First-principles data

[transition-state theory on rev-vdW-DF2//r²SCAN+rVV10 (no better than guessing on published processes)] clean platinum (111) versus OH-terminated amorphous HfO2 (6.7 OH/nm²), initial uptake of MoO2Cl2 after the inhibitor 3-hexyne (100 Pa; a layer with a one-molecule gap in each cell wherever it stays), gas-phase precursor at a pressure of 10 Pa (remark: this method missed its lab check on sticking probabilities; first steps on ideal surfaces, not a film's selectivity; one patch of a glass that a learned potential made; the limits are for a further step that takes 1 s or no time; this approach missed its lab check on selectivity; uptake on Pt(111) is rough): lower limit of log10 of the uptake rate on Pt(111) over that on HfO2 (250 °C) = -7.2, lower limit of log10 of the uptake rate on Pt(111) over that on HfO2 (400 °C) = -9.4, lower limit of log10 of the uptake rate on Pt(111) over that on HfO2 (550 °C) = -10.4, upper limit of log10 of the uptake rate on Pt(111) over that on HfO2 (250 °C) = 0.0, upper limit of log10 of the uptake rate on Pt(111) over that on HfO2 (400 °C) = 0.1, upper limit of log10 of the uptake rate on Pt(111) over that on HfO2 (550 °C) = 0.3